First-principles data

[r²SCAN+rVV10] BaAg2Hg2O4 [P4/nbm]: calculated band gap = 0.5 eV
[r²SCAN+rVV10] CdF2 [R-3m]: energy of formation = -2.4 eV per atom [expt.: CdF2 (Fm-3m): formation enthalpy -698.7 kJ/mol (298 K)]
[r²SCAN+rVV10] AgYCl6 [C2]: density = 3.06 g/cm³, energy above competing phases = 96 meV/atom, cohesive energy = 3.41 eV/atom
[r²SCANh] Ac2FeCrO6 [R-3]: energy of formation = -3.1 eV per atom
[DFT-r2SCAN] CaGe(BO3)2 [R-3]: net moment = 0.0 μB per atom
[DFT-HSE06] CrO [R-3m]: volume = 11 Å³ per atom
[r²SCAN+rVV10] AgPb2SbSe4 [Cmmm]: energy of formation = -0.4 eV per atom
[DFT-r2SCAN] ScRe(211) slab [Pm-3m]: work function = 3.1 eV